Calculated properties

Cd3ZnS4 (#215); DFT-LDA; birefringence n∥ − n⊥ relative to the optic axis 0.000
Cs2PbF6 (#164), under 3 GPa pressure; r2SCAN meta-GGA (remark: doubtful); birefringence n∥ − n⊥ relative to the optic axis -0.025
CaTiN2 (#122), keeping the CaSnN2 lattice; GGA-PBEsol (remark: doubtful: two programs disagree under PBEsol); birefringence n∥ − n⊥ relative to the optic axis -0.125
cubic perovskite CsYbCl3 (#221); GGA-PBEsol; birefringence n∥ − n⊥ relative to the optic axis 0.000
Al5P2AsN2 (#119), under 3 GPa pressure; r2SCAN meta-GGA (remark: doubtful: two programs disagree under PBEsol); birefringence n∥ − n⊥ relative to the optic axis 0.094
RbNa4CuO2Se (#123), keeping the KNa4CuO2Se lattice; GGA-PBEsol (remark: doubtful: two programs disagree under PBEsol); birefringence n∥ − n⊥ relative to the optic axis 0.038
YTeF (#186), keeping the YSeF lattice; r2SCAN meta-GGA (remark: doubtful: two programs disagree under PBEsol); birefringence n∥ − n⊥ relative to the optic axis 0.104
K3InNb2O8 (P-3m1); GGA-PBEsol (remark: doubtful); birefringence n∥ − n⊥ relative to the optic axis 0.036
RaGaO6I (#149); r2SCAN meta-GGA (remark: doubtful: two programs disagree under PBEsol); birefringence n∥ − n⊥ relative to the optic axis -0.079
Zr2N2O (#139); r2SCAN meta-GGA; birefringence n∥ − n⊥ relative to the optic axis -0.378
Ca3SbBrCl2 (#123); r2SCAN meta-GGA (remark: doubtful); birefringence n∥ − n⊥ relative to the optic axis -0.046
MgZn3Se4 (#115); GGA-PBEsol (remark: doubtful: two programs disagree under PBEsol); birefringence n∥ − n⊥ relative to the optic axis -0.034
Mg2Zn3Se5 (#119); r2SCAN meta-GGA (remark: doubtful: two programs disagree under PBEsol); birefringence n∥ − n⊥ relative to the optic axis -0.033
zinc-blende ZnTe; DFT-LDA; birefringence n∥ − n⊥ relative to the optic axis 0.000
K2MgZnF6 (#225); GGA-PBEsol; birefringence n∥ − n⊥ relative to the optic axis 0.000
BaSrAuAs (#216); EV93; birefringence n∥ − n⊥ relative to the optic axis 0.000
Al3InN4 (#215); GGA-PBEsol; birefringence n∥ − n⊥ relative to the optic axis 0.000
RbMgAgTe2 (I-4m2), -0.5% uniaxial strain along [001]; r2SCAN meta-GGA (remark: doubtful: two programs disagree under PBEsol); birefringence n∥ − n⊥ relative to the optic axis -0.147
Ag3NbS4 (#217); AM05; birefringence n∥ − n⊥ relative to the optic axis 0.000
Sr4BaS5 (I4/mmm); GGA-PBEsol; birefringence n∥ − n⊥ relative to the optic axis -0.002
barium aluminum tantalate (#225); GGA-PBEsol; birefringence n∥ − n⊥ relative to the optic axis 0.000
B4As3P (#215); GGA-PBEsol; birefringence n∥ − n⊥ relative to the optic axis 0.000
Ti4PdPt3Ge4 (#215); GGA-PBEsol; birefringence n∥ − n⊥ relative to the optic axis 0.000
ilmenite-type ZnGeO3 (R-3); GGA-PBEsol (remark: doubtful: two programs disagree under PBEsol); birefringence n∥ − n⊥ relative to the optic axis -0.047
LiZrPtIn (#216); HLE16; birefringence n∥ − n⊥ relative to the optic axis 0.000
Pb2HfZrO6 (#146); GGA-PBEsol (remark: doubtful); birefringence n∥ − n⊥ relative to the optic axis -0.106
BaSrAuSb (#216); EV93; birefringence n∥ − n⊥ relative to the optic axis 0.000
ScCuS2 (#166); GGA-PBEsol (remark: doubtful: two programs disagree under PBEsol); birefringence n∥ − n⊥ relative to the optic axis 0.140
BaSrZrPdO6 (F-43m); GGA-PBEsol; birefringence n∥ − n⊥ relative to the optic axis 0.000
NaLuSb2O6 (#146); GGA-PBEsol (remark: doubtful: two programs disagree under PBEsol); birefringence n∥ − n⊥ relative to the optic axis 0.116
AlB4N5 (#119); GGA-PBEsol; birefringence n∥ − n⊥ relative to the optic axis 0.006
ilmenite magnesium metastannate; GGA-PBEsol (remark: doubtful: two programs disagree under PBEsol); birefringence n∥ − n⊥ relative to the optic axis -0.098